Calculated properties

| Compound | System | Theory | Remark | Separation above the conduction band edge of the valley at 0.33 of the way from Γ to Z, undoped host [eV] | Δ(E_valley − E_CBM) on doping for the conduction valley at fraction 0.33 from Γ toward Z [eV] |
|---|---|---|---|---|---|
| Si3Ge (P-4m2) with B on 1.04% of the Si sites (3.8×10²⁰ cm⁻³) | ordered alloy, periodic array of neutral dopants, site beside 4 Si, at the undoped r2SCAN lattice, site symmetry -42m, no spin-orbit coupling | TASK on r2SCAN geometries | not checked against measurements; another form is close in energy, and other methods may prefer it | 0.254 | 0.020 |